Simulation summary

When a vacancy–hydrogen defect pair (V_Si–H_i) in zinc-blende SiC (3C polytype, charge -1, spin 1, about C3v symmetry, nucleus: C with 1 H at 1.10 Å and 3 Si at 1.86 Å, 3.31 Å from the atom with the most spin) is calculated with HSE06, the A(¹³C) principal value (smallest in magnitude) is -5.84 MHz, the intermediate-magnitude principal value of the ¹³C hyperfine tensor is -5.84 MHz, the A(¹³C) principal value (largest in magnitude) is -6.18 MHz and the core contribution to A_iso(¹³C) is -0.43 MHz.